Th3 Y1(111) surface in Pm-3m, 8.6 Å film / GGA-PBEsol / work function 3.71 eV
tantalum, slab model of the (001) surface, about 13 Å thick, with In for the outermost Ta / GGA-PBEsol / density of states within about 0.2 eV of the Fermi level 0.740 states/eV per atom
PdAu in R-3m, (11-20) surface, 4.2 Å film / GGA-PBE / work function 5.00 eV
ZrTi2SnS8 in P2, sheet, 1 layer / rev-vdW-DF2 (remark: doubtful: the cell's symmetry or starting geometry may have kept it from a lower structure) / calculated smallest direct gap 0.485 eV
PbTiTe3 in R3m, sheet, 1 layer / PET-OMat-S (machine-learned potential) (remark: doubtful: it includes the strain energy of another functional's geometry) / formation energy -0.47 eV per atom
half-Heusler NbRuSb(110) surface, 10.9 Å film / revPBE / work function 3.78 eV
As3 Cl3 Mn2 P2 in P31m, free-standing 2D crystal, 2 layers / GGA-PBEsol (remark: doubtful) / work function 5.71 eV
FeB-type titanium monosilicide in Pnma, neutral C interstitial, 32-atom cell, Ti-rich / GGA-PBEsol / formation energy 1.60 eV
Y2TaNbO8 in P2 / GGA-PBE / mean distance from Nb to its 4 nearest neighbours 1.926 Å / mean distance from Ta to its 4 nearest neighbours 1.931 Å
alumina(11-20) surface in R3m, 6.0 Å film / GGA-PBEsol / electron affinity 2.68 eV; vs expt.: Al2O3 (phase not stated): electron affinity 1.35 eV
Cl1 Mg4 O5 Zn2 in P3m1, far pair / r2SCAN0 / calculated gap between filled and empty levels 2.959 eV
gamma-copper(I) iodide(110) surface, 19.0 Å film / GGA-PBE (remark: doubtful: it includes the strain energy of another functional's geometry) / surface energy 0.12 J/m²